formula, functional, favored charge state with the Fermi energy at the gap centre [e], highest thermodynamically stable charge state [e], lower end of the range of stable charges [e]
substitutional chlorine on the sulfur sublattice of a suspended 2H-WS₂ monolayer at 2% compressive biaxial strain, HSE, 1, 1, -1